SrGeP2 (I-42d, No. 122) was studied in r2SCAN, where its enthalpy of formation equals -0.68 eV/atom.

Mg2Cd2S3Te (R3m) was studied in PBEsol, where its enthalpy of formation equals -0.85 eV/atom.